Computed values

With PBEsol on HSE06 geometries, we obtain for Sb on Si's site next to Se on Si's site in diamond cubic Si (space group Fd-3m) (charge 0, spin 1/2, about C3v symmetry, nucleus: Si with 4 Si at 2.36 Å, 4.46 Å from the atom with the most spin, mean of 3 alike) (remark: probably depends on the cell's size) a site spin magnetisation (Voronoi-cell integration) of 0.003 electrons.
Calculations on one Br atom on free-standing monolayer 1H-WSe2 with a double Se vacancy spanning both faces at minimum separation with HSE06-D3(BJ) on r2SCAN+rVV10 geometries (remark: r2SCAN+rVV10 missed the one such barrier measured; bonds of the sheet break open; new bonds form within the sheet; an electronic state is unsure; the atom probably desorbs more easily than it passes; partly strain, at r2SCAN+rVV10's lattice constant) yield a sheet-crossing barrier E_b referenced to the landing site of 2.88 eV.
With DD-r2SCAN, we obtain for a selenium dopant on an oxygen site in bixbyite In2O3 (total magnetization (μB): 0 for q = +2, 1 for q = +1) (remark: one charge is never the lowest (negative U); from an extrapolated curve; such barriers missed their lab check, and real ones can be far lower) a classical barrier for electron capture at charge state +2 (configuration-coordinate diagram) of 0.06 eV and a Marcus barrier for electron capture in charge state +2 of 0.06 eV.
With HSE06 ΔSCF on r2SCAN+rVV10 geometries, we obtain for an O atom (bonded to H and C, and to Ga of the surface) of intact adsorbed iPrOH on clean In0.5Ga0.5As(110) (adsorbed at an areal density of 0.69/nm²) (remark: not checked against measurements; the alloy is an ordered stand-in) an O 1s core-level shift (CLS) vs. O bonded to H and C in gas-phase iPrOH of -0.43 eV.
Calculations on adsorbed Co(PF3)4 on CoSi(100) (mixed Co/Si termination, P precoverage 5.1 nm⁻²) (in-plane cell area 1.56 nm²) with RPBE//rev-vdW-DF2 (remark: the same calculation in rev-vdW-DF2 missed its lab check on clean surfaces; the surface itself rearranges; an adsorbed state may be short-lived; it binds differently on the clean surface) yield a ΔΔE_ads vs. clean surface (positive = weaker binding) of 0.58 eV.
With optB88-vdW//rev-vdW-DF2, we obtain for MoO2Br2* → MoO2Br* + Br* on Mo(321) precovered with 16.2 B/nm² (in-plane cell area 1.11 nm²) (remark: the same calculation in rev-vdW-DF2 missed its lab check on clean surfaces' barriers; it may split as it lands; the search may have missed a lower arrangement of the layer) a forward barrier E_a,fwd, referenced to the adsorbed reactant of 0.38 eV.
With HSE06-D3(BJ)//r2SCAN+rVV10, we obtain for the reaction O-H* + O-ZnEt* → (O)2Zn* + C2H6 (later ligand exchange; following O-H* + ZnEt2 → O-ZnEt* + C2H6; the grafted Zn is bonded to two O and one OH of the surface) on hydroxylated monoclinic HfO2(001), with 7.6 bridging OH per nm² (1.06 nm² cell) (remark: r2SCAN+rVV10 missed its lab check on barriers) an E_a of 1.77 eV.
With RPBE//rev-vdW-DF2, we obtain for the reaction SiH3N(CH3)2* → N(CH3)2* + SiH3* on Ni/Si-terminated NiSi(111) precovered with 2.6 PF3 per nm² (1.16 nm² cell) (remark: the saddle has no imaginary mode on a rigid slab; the layer rearranges into a higher form than its reference, and a lower one may exist) an E_TS relative to the gas-phase reactant of 0.49 eV.
With DFT (r2SCAN), we obtain for a Zn atom (bonded to 4 O; 2.57 Å from the defect) at interstitial H (charge +1; as a hydroxyl; nearest metals Ga at 2.5 Å, Zn at 2.5 Å, Zn at 2.6 Å, In at 2.8 Å and Ga at 3.0 Å) in amorphous In-Ga-Zn-O (In:Ga:Zn = 1:2:1) (remark: such values missed their lab check; a learned potential made the glass) a ⁶⁷Zn C_Q of -23.8 MHz and an EFG tensor asymmetry of 0.56.
Calculations on gaseous Hf(CF3)(OMe)3 (name: trimethoxo(trifluoromethyl)hafnium) with binary-encounter-Bethe (BEB) theory on G0W0 levels//ωB97X-D3(BJ) (remark: not checked against measurements) yield a total electron impact ionisation cross-section at 12 eV of 0.446 Å², a total electron impact ionisation cross-section at 15 eV of 2.07 Å², a total electron impact ionisation cross-section at 20 eV of 6.48 Å², a total electron impact ionisation cross-section at 30 eV of 13.8 Å², a total electron impact ionisation cross-section at 50 eV of 20.8 Å² and a total electron impact ionisation cross-section at 70 eV of 23.2 Å².
With BEEF-vdW on rev-vdW-DF2 geometries, we obtain for an ordered monolayer of the thiol C12H26S (R-SH → RS* + ½ H2, R = dodecyl) on bare tetragonal W2N(001), of the β-Mo2N type (3.64 molecules per nm², 2 per cell) (remark: not checked against measurements) a work function of the surface without the monolayer of 4.18 eV.
Calculations on the reaction F* + SiMe3* → SiMe3F (ligand's removal by a reducing agent's fragment; following SiMe3F → SiMe3* + F*; the grafted Si is bonded to three Co of the surface) on bare Co(0001) (0.84 nm² cell) with transition-state theory on RPBE//r2SCAN+rVV10 (remark: not checked against measurements; a lower path may exist) yield a log10 of the rate constant in s⁻¹ at 100 °C of 1.6, a log10 of the rate constant in s⁻¹ at 200 °C of 4.0, a log10 of the rate constant in s⁻¹ at 300 °C of 5.5 and a log10 of the rate constant in s⁻¹ at 400 °C of 6.6.
Calculations on a tantalum dopant on a silicon site in zircon (ZrSiO4) with DD-RSH-CAM yield a shortest Ta–O separation, defect charge -4 of 1.90 Å, an off-center displacement of Ta (charge state -4) of 0.41 Å, a shortest Ta–O separation, defect charge -5 of 1.93 Å and an off-center displacement of Ta (charge state -5) of 0.47 Å.
Calculations on the phosphorus-chlorine pair (P_C–Cl_C) in 4H-SiC (lowest formation energy configuration for each q) with hybrid DFT (HSE06) (remark: the pair may not be bound; not checked against measurements) yield a lowest eigenvalue of the elastic dipole tensor in charge state +1, with the Fermi level at the VBM (positive for lattice expansion) of 33.5 eV, an intermediate principal value of the elastic dipole tensor (positive = expansive) for charge state +1, Fermi level at the VBM of 34.7 eV and a highest principal component of the elastic dipole tensor, P_max (charge state +1, Fermi level at the valence band maximum, positive for expansion of the host) of 40.2 eV.
Calculations on the carbon-carbon pair (C_N–C_N) in wurtzite AlN (charge +3, spin 1/2, about Cs symmetry, nucleus: Al with 3 N at 1.85 Å and 1 C at 2.24 Å, 3.15 Å from the atom with the most spin, mean of 2 alike) with PBEsol on HSE06 geometries yield a quadrupole coupling constant C_Q(²⁷Al) of 19.1 MHz and a site spin magnetisation (Voronoi-cell integration) of 0.022 electrons.
Calculations on (001) cleavage of orthorhombic NiGe (space group Pnma) (MnP prototype, lattice parameters b < a < c, cut across a 1.00 Å interplanar gap, each side ending in Ge) with DFT (r2SCAN) yield a cohesive stress at a rigid separation of 1.4 Å of 12.4 GPa, a cohesive stress at a rigid separation of 1.9 Å of 6.39 GPa, a cohesive stress at a rigid separation of 2.6 Å of 2.53 GPa and a cohesive stress at a rigid separation of 3.6 Å of 0.64 GPa.